Simulation summary

compound  space group  functional  hole effective mass (harmonic mean over directions) [m₀]
Ca<sub>2</sub>ThTe<sub>4</sub>  No. 65  r²SCAN+D3(BJ)-ATM  1.006